Calculated properties

2H-tungsten disulfide was studied in r²SCAN+rVV10, where its bulk modulus equals 60 GPa. When it is measured, the bulk modulus is 61 GPa.
Within DFT-PBEsol, Cd2V2O7 (Fd-3m) is found to have a bulk modulus of 189 GPa.